First-principles data

With harmonic transition-state theory on optB88-vdW//rev-vdW-DF2, we obtain for the dissociation of adsorbed HCOOH into adsorbed COOH and H on PF3-precovered Mo(110) (3.6 PF3 per nm²) (supercell area of 1.12 nm²) (remark: the same calculation in rev-vdW-DF2 missed its lab check on clean surfaces' barriers; any barrier to entering the layer is left out) a log10(reaction probability per collision from the gas) at 300 °C, site blocking by the layer ignored of 0.0.
Calculations on the reaction HCOOH* → COOH* + H* on Ru(0001) precovered with 4.9 C2H5 per nm² (1.02 nm² cell) with harmonic transition-state theory on rev-vdW-DF2 (remark: this method missed its lab check on clean surfaces' barriers; the layer has a lower arrangement that the search missed; the search may have missed a lower arrangement of the layer; the barrier may be far too high, as the top wasn't joined to the reactant; any barrier to entering the layer is left out; no saddle, as the path falls straight to the products) yield a log10(reaction probability per collision from the gas) at 300 °C, site blocking by the layer ignored of -0.4.